We ran HSE06 ΔSCF on r2SCAN+rVV10 geometries on a C atom (bonded to 3 H and N; C-N 1.45 Å; one of 3 alike) of intact adsorbed Hf(NEtMe)4 on dried amorphous SiO2 substrate with exposed, strained silicon sites and 1.4 × 10¹⁴ free OH groups per cm² (coverage 0.69 per nm²) (remark: not checked against measurements; one small patch, and a learned potential made the glass; the surface is metastable, as it has a lower form; at best metastable, as a reacted form is lower) and found that its C 1s core-level shift (CLS) vs. C bonded to 3 H and N in gas-phase TEMAH, averaged over 4 such atoms is 0.31 eV.